| Compound | Space group | Case | Functional | Remark | Result | experiment |
|---|---|---|---|---|---|---|
| CdSn₂Te₃ | I4/mmm, no. 139 | - | DFT-r2SCAN | - | D(E) averaged from about 0.2 eV below to about 0.2 eV above EF 0.161 states/eV per atom | - |
| Rh2CoPtAl4 | R-3m | +1% biaxial strain in the (0001) plane | DFT (LDA) | - | D(E) averaged from about 0.2 eV below to about 0.2 eV above EF 0.609 states/eV per atom; spin polarization near the Fermi level 9.25 %; largest on-site spin moment 0.459 Bohr magnetons | - |
| Hf3Sn | P63/mmc | - | DFT (LDA) | - | D(E) averaged from about 0.2 eV below to about 0.2 eV above EF 0.767 states/eV per atom | - |
| Be₂Cd₃Se₃Te₂ | R3m, no. 160 | under 4 GPa | LAK | - | D(E) averaged from about 0.2 eV below to about 0.2 eV above EF 0.181 states/eV per atom | - |
| dhcp aluminum | - | under biaxial strain of +1.5% in the (0001) plane | DFT-PBEsol | - | D(E) averaged from about 0.2 eV below to about 0.2 eV above EF 0.396 states/eV per atom; mean Fermi speed 12.92 10⁵ m/s; ΔE vs. the undeformed cell 3.754 meV/atom; mean biaxial stress (tension positive) 2.007 GPa | - |
| V2Ru | P-3m1 | - | DFT (LDA) | - | D(E) averaged from about 0.2 eV below to about 0.2 eV above EF 0.763 states/eV per atom; mean Fermi speed 4.282 10⁵ m/s | - |
| AlCo₅IrMo | Amm2, no. 38 | -1.5% biaxial (100) strain at constant perpendicular cell length | GAM | doubtful: the average over energy may be far from the value at the Fermi level itself, and can even change the other way | D(E) averaged from about 0.2 eV below to about 0.2 eV above EF 1.337 states/eV per atom | - |
| Cu₇In | Fm-3m, no. 225 | - | r²SCAN+SOC | - | D(E) averaged from about 0.2 eV below to about 0.2 eV above EF 0.237 states/eV per atom | - |
| C₄Ta₃V | Pm-3m, no. 221 | uniaxially strained by +0.8% along [001] | DFT (LDA) | - | D(E) averaged from about 0.2 eV below to about 0.2 eV above EF 0.454 states/eV per atom | - |
| BaAu3Si | P4/nmm | - | DFT (LDA) | - | D(E) averaged from about 0.2 eV below to about 0.2 eV above EF 0.494 states/eV per atom | - |
| Nb₃S₂Te₄ | P3m1, no. 156 | - | DFT-HSE06 | - | D(E) averaged from about 0.2 eV below to about 0.2 eV above EF 0.683 states/eV per atom | - |
| Al₂C₂CrNb₃ | P3m1, no. 156 | - | rMGGAC | - | D(E) averaged from about 0.2 eV below to about 0.2 eV above EF 0.385 states/eV per atom | - |
| GePb₄Sn | Cm, no. 8 | under 4 GPa | DFT (LDA) | - | D(E) averaged from about 0.2 eV below to about 0.2 eV above EF 0.189 states/eV per atom | - |
| dizirconium silicide | I4/mcm, no. 140 | uniaxially strained by +2.4% along [110] | DFT-HSE06 | - | D(E) averaged from about 0.2 eV below to about 0.2 eV above EF 0.260 states/eV per atom | - |
| Ag₂Ta₃ | I4/mmm, no. 139 | lattice parameters set to Ta₃Cu₂ values | DFT-PBEsol | - | D(E) averaged from about 0.2 eV below to about 0.2 eV above EF 0.525 states/eV per atom | - |
| erbium phosphide | P6₃/mmc, no. 194 | - | LDA+U | - | D(E) averaged from about 0.2 eV below to about 0.2 eV above EF 0.160 states/eV per atom; mean Fermi speed 4.573 10⁵ m/s; spin polarization near the Fermi level 1.66 %; largest on-site spin moment 2.984 Bohr magnetons | ErP (NaCl type): ordered moment 5.7 μB (for Er, low temperature, neutron diffraction) |
| Cr₃V₂ | I4/mmm, no. 139 | under biaxial strain of -1% in the (001) plane | DFT-r2SCAN | - | D(E) averaged from about 0.2 eV below to about 0.2 eV above EF 0.633 states/eV per atom; ΔE vs. the undeformed cell 3.975 meV/atom; mean biaxial stress (tension positive) -5.235 GPa | - |
| Ca₂Ge₃InIr₄ | P-4m2, no. 115 | - | AM05 | - | D(E) averaged from about 0.2 eV below to about 0.2 eV above EF 0.437 states/eV per atom | - |
| IrSn₂ | I4/mcm, no. 140 | lattice parameters set to CoSn₂ values | DFT-PBEsol | - | D(E) averaged from about 0.2 eV below to about 0.2 eV above EF 0.299 states/eV per atom | - |
| AgCo₇ | P-6m2, no. 187 | - | DFT-r2SCAN | - | D(E) averaged from about 0.2 eV below to about 0.2 eV above EF 0.800 states/eV per atom; spin polarization near the Fermi level -69.06 %; largest on-site spin moment 1.935 Bohr magnetons | - |
| γ''-NbNi₃ | - | uniaxially strained by -2% along [001] | mTASK | - | D(E) averaged from about 0.2 eV below to about 0.2 eV above EF 0.380 states/eV per atom; mean Fermi speed 4.463 10⁵ m/s | - |
| As₂Li₃Sc | P-3m1, no. 164 | - | r²SCAN+SOC | - | D(E) averaged from about 0.2 eV below to about 0.2 eV above EF 0.031 states/eV per atom | - |
| WC-type ruthenium monoboride | - | - | DFT-PBEsol | - | D(E) averaged from about 0.2 eV below to about 0.2 eV above EF 0.269 states/eV per atom; mean Fermi speed 6.717 10⁵ m/s | - |
| Sn₂Zr | P6₄22, no. 181 | - | DFT-HSE06 | - | D(E) averaged from about 0.2 eV below to about 0.2 eV above EF 0.338 states/eV per atom | - |
| YPtMn | Pmma | on the lattice of YNiMn | DFT-r2SCAN | - | D(E) averaged from about 0.2 eV below to about 0.2 eV above EF 0.704 states/eV per atom | - |
| C₂LuPt | P4/nmm, no. 129 | lattice parameters set to LuNiC₂ values | AM05 | - | D(E) averaged from about 0.2 eV below to about 0.2 eV above EF 0.202 states/eV per atom | - |
| Pd₆ScTi | P4/mmm, no. 123 | under biaxial strain of -2% in the (001) plane | DFT-PBEsol | doubtful | D(E) averaged from about 0.2 eV below to about 0.2 eV above EF 0.433 states/eV per atom | - |
| Co₄IrNiTi₂ | P4/mmm, no. 123 | lattice parameters set to Ti₂Co₄IrPt values | optB86b-vdW | - | D(E) averaged from about 0.2 eV below to about 0.2 eV above EF 1.291 states/eV per atom; spin polarization near the Fermi level -20.16 %; largest on-site spin moment 0.317 Bohr magnetons | - |
| Ba₂In₇Sn | P-4m2, no. 115 | - | DFT-r2SCAN | - | D(E) averaged from about 0.2 eV below to about 0.2 eV above EF 0.264 states/eV per atom | - |
| AuAgSn4 | I-4m2 | - | LAK | - | D(E) averaged from about 0.2 eV below to about 0.2 eV above EF 0.434 states/eV per atom | - |
| PdY₈ | P-62m, no. 189 | under biaxial strain of -2.4% in the (0001) plane | DFT-PBEsol | - | D(E) averaged from about 0.2 eV below to about 0.2 eV above EF 1.174 states/eV per atom; ΔE vs. the undeformed cell 8.855 meV/atom; mean biaxial stress (tension positive) -2.164 GPa | - |
| TiAl3-type Pd3In | I4/mmm | - | DFT-PBEsol | - | D(E) averaged from about 0.2 eV below to about 0.2 eV above EF 0.442 states/eV per atom; mean Fermi speed 5.914 10⁵ m/s | - |